Simulation summary

the gas-phase ligand exchange Ni(CH2CHCH2)Cp + Al(CH3)3 → Ni(CH3)Cp + Al(CH2CHCH2)(CH3)2 was studied in CCSD(T)//ωB97X-D3(BJ) (remark: not checked against measurements; a large T1 diagnostic), where its heat of reaction ΔH at 298 K equals 165.1 kJ/mol.

Within r²SCAN-D4//ωB97X-D3(BJ), the gas-phase oxidative-addition reaction [Rh(acac)(CO)] + HCl → [RhH(acac)Cl(CO)] (acac: acetylacetonate) (remark: the same calculation in ωB97M-V missed its lab check on transition metals' reaction enthalpies) is found to have a heat of reaction ΔH at 298 K of -143.4 kJ/mol.

Within CCSD(T)//ωB97X-D3(BJ), the bimolecular gas-phase exchange HfCl4 + AlI3 → HfCl3I + AlClI2 (remark: not checked against measurements) is found to have a heat of reaction ΔH at 298 K of 4.4 kJ/mol.

the gas-phase reaction Hf(CH3O)3Cp + Si(OH)(NH2)3 → Hf(OSi(NH2)3)(CH3O)3 + CpH (second reactant: a molecular model of a silanol on nitride; surface modeled: silicon nitride) was studied in PW6B95-D3(BJ)//ωB97X-D3(BJ) (remark: not checked against measurements; the new group bends back onto the metal, which a surface may not allow), where its heat of reaction ΔH at 298 K equals -14.5 kJ/mol.

the gas-phase reaction VF4 + NH3 → VF3(NH2) + HF was studied in PBE0-D3(BJ) (remark: not checked against measurements), where its heat of reaction at 298 K (ΔH, negative if exothermic) equals 40.7 kJ/mol and its ΔrS(298 K, 1 bar) equals 3 J/(mol K).

the gas-phase reaction Si(CH3)3(N(C(CH3)(NCH(CH3)2))(CH(CH3)2)) → Si(CH3)3(NHCH(CH3)2) + CH3CH(CH3)NCCH2 was studied in RPBE//PBE0-D3(BJ) (remark: not checked against measurements), where its ΔH_rxn at 298 K equals 39.8 kJ/mol.

Within PBE0-D3(BJ), the gas-phase reaction Ru(C2H5)Cp(CO)2 → Ru(C2H5)Cp(CO) + CO (remark: the same calculation in ωB97M-V missed its lab check) is found to have a ΔH_rxn at 298 K of 159.7 kJ/mol and an entropy change of the reaction at 298 K and 1 bar of 150 J/(mol K).

Within RPBE//PBE0-D3(BJ), the gas-phase reaction SiCl3OCH(CH3)2 → CH3CHCH2 + SiCl3OH (remark: not checked against measurements) is found to have a ΔH_rxn at 298 K of 30.1 kJ/mol.

Within ωB97M-V//PBE0-D3(BJ), the gas-phase reaction SeH(NHtBu) → SeH(NH2) + Me2C=CH2 (remark: not checked against measurements) is found to have a heat of reaction at 298 K (ΔH, negative if exothermic) of 74.2 kJ/mol, a reaction Gibbs energy, ΔrG, at T = 298 K and p = 1 bar of 23 kJ/mol, a reaction Gibbs energy, ΔrG, at T = 500 K and p = 1 bar of -13 kJ/mol and a reaction Gibbs energy, ΔrG, at T = 700 K and p = 1 bar of -47 kJ/mol.

Within ωB97M-V//PBE0-D3(BJ), the gas-phase reaction SiH3OCH(CH2N(CH3)2)(CH3) → SiH3OC(CH2)(CH3) + HN(CH3)2 (remark: not checked against measurements) is found to have a ΔH_rxn at 298 K of 69.8 kJ/mol.

Within RPBE//PBE0-D3(BJ), the gas-phase reaction Al(CH3CH(CH3)O)Cl2 → Al(CH3)Cl2 + CH3CHO (remark: not checked against measurements) is found to have a ΔH_rxn at 298 K of 102.8 kJ/mol.

Within PBE0-D3(BJ)//ωB97X-D3(BJ), the gas-phase reaction Ru(C2H5)Cp(CO)2 + Si(O)(OSiH3)3 → Ru(CH3CH)Cp(CO)2 + Si(OH)(OSiH3)3 (second reactant: a molecular model of a non-bridging oxygen, which is an Si-O radical; surface modeled: silica) (remark: not checked against measurements) is found to have a heat of reaction ΔH at 298 K of -105.8 kJ/mol.

Within PBE0-D3(BJ)//ωB97X-D3(BJ), the oxidative addition reaction Rh(acac)(CO) + CH3OH → RhH(CH3O)(acac)(CO) in the gas phase (acac: acetylacetonate) (remark: the same calculation in ωB97M-V missed its lab check on transition metals' reaction enthalpies; a species has a lower, rearranged form) is found to have a heat of reaction ΔH at 298 K of -28.3 kJ/mol.

Within PBE0-D3(BJ)//ωB97X-D3(BJ), the gas-phase oxidative addition NiCl2 + H2O → NiH(OH)Cl2 (remark: the same calculation in ωB97M-V missed its lab check on transition metals' reaction enthalpies; spin-contaminated; a species has a lower, rearranged form) is found to have a heat of reaction ΔH at 298 K of 269.1 kJ/mol.

Within optB88-vdW//PBE0-D3(BJ), the gas-phase reaction CH2C(OH)CHCO → CH2C(CH)OH + CO (remark: not checked against measurements; a species has a lower, rearranged form) is found to have a ΔH_rxn at 298 K of 304.9 kJ/mol.

Within r²SCAN-D4//ωB97X-D3(BJ), the gas-phase ligand exchange Al(CH3CH(CH3)O)(CH3)2 + AlH3 → AlH(CH3)2 + AlH2(CH3CH(CH3)O) (remark: not checked against measurements) is found to have a heat of reaction ΔH at 298 K of 2.6 kJ/mol.

Within RPBE//PBE0-D3(BJ), the gas-phase reaction PtF4 → PtF3 + F (remark: not checked against measurements; spin-orbit coupling is treated only roughly) is found to have a ΔH_rxn at 298 K of 316.6 kJ/mol.

Within CCSD(T)//PBE0-D3(BJ), the gas-phase reaction SiBr3CH3 → SiBr2CH2 + HBr is found to have a ΔH_rxn at 298 K of 325.4 kJ/mol.

Within ωB97M-V//PBE0-D3(BJ), the gas-phase reaction Al(CH3CH(CH2)CH3)2(dmap) → Al(CH3CH(CH2)CH3)2 + dmap (dmap: 1-dimethylamino-2-propoxide) (remark: not checked against measurements) is found to have a ΔH_rxn at 298 K of 587.6 kJ/mol.

Within ωB97M-V//PBE0-D3(BJ), the gas-phase reaction SiH3(OMe) → SiH4 + HCHO (remark: not checked against measurements) is found to have a heat of reaction at 298 K (ΔH, negative if exothermic) of 169.3 kJ/mol, a reaction Gibbs energy, ΔrG, at T = 298 K and p = 1 bar of 132 kJ/mol, a reaction Gibbs energy, ΔrG, at T = 500 K and p = 1 bar of 105 kJ/mol and a reaction Gibbs energy, ΔrG, at T = 700 K and p = 1 bar of 79 kJ/mol.

the gas-phase abstraction Ir(MeCp)(cod) + OH → Ir(cyclo[CH2CH2CHCHCH2CHCHCH])(MeCp) + H2O (cod: 1,5-cyclooctadiene) was studied in ωB97M-V//ωB97X-D3(BJ) (remark: this method missed its lab check on transition metals' reaction enthalpies), where its heat of reaction ΔH at 298 K equals -105.3 kJ/mol, its free enthalpy of reaction ΔrG at 100 °C and 1 bar equals -111.6 kJ/mol, its free enthalpy of reaction ΔrG at 200 °C and 1 bar equals -113.4 kJ/mol, its free enthalpy of reaction ΔrG at 300 °C and 1 bar equals -115.3 kJ/mol and its free enthalpy of reaction ΔrG at 400 °C and 1 bar equals -117.3 kJ/mol.

TaCl5 + (CH3)3CNH2 → Ta((CH3)3CNH)Cl4 + HCl (protonolysis, gas phase) was studied in r²SCAN-D4//ωB97X-D3(BJ) (remark: the same calculation in ωB97M-V missed its lab check on transition metals' reaction enthalpies), where its heat of reaction ΔH at 298 K equals 21.6 kJ/mol.

Within ωB97M-V//PBE0-D3(BJ), the gas-phase reaction SiMe3(OEt) + NH3 → SiMe2(NH2)(OEt) + CH4 is found to have a heat of reaction at 298 K (ΔH, negative if exothermic) of -66.9 kJ/mol, a reaction Gibbs energy, ΔrG, at T = 298 K and p = 1 bar of -66 kJ/mol, a reaction Gibbs energy, ΔrG, at T = 500 K and p = 1 bar of -66 kJ/mol and a reaction Gibbs energy, ΔrG, at T = 700 K and p = 1 bar of -65 kJ/mol.

the gas-phase reaction BH2(OtBu) → BH + tBuOH was studied in r²SCAN-D4//PBE0-D3(BJ) (remark: not checked against measurements; the program warned about an electronic state), where its heat of reaction at 298 K (ΔH, negative if exothermic) equals 514.9 kJ/mol.

the gas-phase silylation Al(CH3CH(CH3)O)(CH3)2 + SiH4 → Al(CH3CH(CH3)O)(SiH3)(CH3) + CH4 was studied in PBE0-D3(BJ)//ωB97X-D3(BJ) (remark: not checked against measurements), where its heat of reaction ΔH at 298 K equals -12.3 kJ/mol.

Within PBE0-D3(BJ), the gas-phase reaction CH3C(CH2)NC(CH3)NC(CH3)CH3 → CH3C(CH2)NCNC(CH3)CH3 + CH3 (remark: not checked against measurements) is found to have a ΔH_rxn at 298 K of 322.8 kJ/mol and an entropy change of the reaction at 298 K and 1 bar of 184 J/(mol K).

Within r²SCAN-D4//ωB97X-D3(BJ), the bimolecular gas-phase exchange SiCl(CH3)3 + Zn(C2H5)2 → Si(CH2CH3)(CH3)3 + Zn(C2H5)Cl (remark: not checked against measurements) is found to have a heat of reaction ΔH at 298 K of -53.3 kJ/mol.

Within r²SCAN-D4//PBE0-D3(BJ), the gas-phase reaction BaCp2 + H2O → BaCp(OH) + CpH (remark: not checked against measurements) is found to have a heat of reaction at 298 K (ΔH, negative if exothermic) of 63.7 kJ/mol.

Within r²SCAN-D4//ωB97X-D3(BJ), the gas-phase reaction MoOCl4 + Si(OSiH3)3 → MoCl4 + Si(O)(OSiH3)3 (second reactant: a molecular model of an E′ centre, which is a threefold Si with an unpaired electron; surface modeled: silica) (remark: not checked against measurements; the pair has a much lower bound form, so the molecule may stay on the site instead) is found to have a heat of reaction ΔH at 298 K of -3.8 kJ/mol.

the bimolecular gas-phase exchange SiH(CH3)3 + SiH2Cl2 → SiCl(CH3)3 + SiH3Cl was studied in CCSD(T)//ωB97X-D3(BJ) (remark: not checked against measurements), where its heat of reaction ΔH at 298 K equals -20.2 kJ/mol.

Within ωB97M-V//PBE0-D3(BJ), the gas-phase reaction Al(C2H5)2Cp → Al(C2H5)(CH2)Cp + CH3 (remark: not checked against measurements) is found to have a ΔH_rxn at 298 K of 347.7 kJ/mol.

Within CCSD(T)//PBE0-D3(BJ), the gas-phase reaction SeHBr → Se + HBr (remark: not checked against measurements) is found to have a heat of reaction at 298 K (ΔH, negative if exothermic) of 150.4 kJ/mol.